Formula; Symmetry; Case; Theory; Remark; Computed energy gap [eV]; expt.
TiNb3Ga4; Pmm2; +3% biaxial strain in the (001) plane, other dimensions held; HSE06; -; 0.0; -
NaAlSiTe4; I-4; -; r2SCAN; -; 2.0; -
BaRh3Sn2; P6/mmm; -; HSE12+SOC; -; 0.0; -
Pb3S2Br2; C2/m; -; MS1; -; 1.7; -
TiPt2Se5Te; P3m1; -; r2SCAN-L; -; 0.0; -
Na2HgSnSSe3; Cm; -; PBEsol0; -; 1.9; -
Zr; Fm-3m; -; HSE06; -; 0.0; Zr (hexagonal, P63/mmc): band gap 0 eV (a metal, no gap)
RbKH2I4; I422; 100% unlike-species pairs, I422 ordering; DD-RSH-CAM; -; 5.9; -
Gd2CN2O2; P-3m1; -; LDA+U; -; 3.5; -
CaSnSb2O8; Cmmm; -; GW (G₀W₀@r2SCAN); -; 2.8; -
BaSr4SnS6; C2/m; -; sX-LDA; -; 2.3; -
Ta2Si; I4/mcm; -; LDA; -; 0.0; band gap 0 eV (metallic, no gap)
TiRh; P4/mmm; shear strain of +4.5% between the [100] and [001] directions; PBEsol; -; 0.0; unstrained TiRh (phase not stated): band gap 0 eV (a metal, no gap)
Rb2FeBr5; I4mm; -; HSE06; not the ground state; 2.5; -
Rb2FeF5; P4/mmm; -; HSE06; doubtful: two programs disagree under PBEsol; 4.8; -
TaCrPt6; P-6m2; -; HSE06; -; 0.0; -
MgBi2O4; C2/m; at 3 GPa; HSE06; -; 2.8; -
MgZn7Te8; I-42m; -; PBEsol; -; 1.3; -
NbPt4S6Se4; P3m1; +1.6% uniaxial strain along [11-20]; HSE06; -; 0.0; -
Co4Ni3Pd; P2/m; -; r2SCAN; -; 0.0; -
PtTa2S4Se2; C2/m; +1.2% uniaxial strain along [010]; rev-vdW-DF2; -; 0.0; -
MnOF; P4_12_12; -; PBEsol+DMFT; not the ground state; 1.9; -
Cu4ZnCdSn2S8; C2; -1% isotropic strain within the (001) plane; HSEsol; -; 1.3; -
WMo3S7Te; P3m1; -; LDA; -; 0.4; -
Zr6WSb2; P-62m; -; PBEsol; -; 0.0; -
Nb4FeIr3; I4/mmm; -; PBEsol; -; 0.0; -
K2Se5; C2/m; -; LDA; -; 0.7; -
CS2; Cmce; P = 4 GPa; GW (G₀W₀@HSE06); -; 4.2; -
Cd3Zn3Se5Te; P3m1; -0.8% isotropic strain within the (0001) plane; WC; -; 0.4; -
Ta4W5; I4/mmm; -; HISS; -; 0.0; -
In5Al3P4Sb4; R3m; -0.8% isotropic strain within the (0001) plane; r2SCAN; -; 0.0; -
CsNaInBi; R3m; -; PBEsol; -; 0.4; -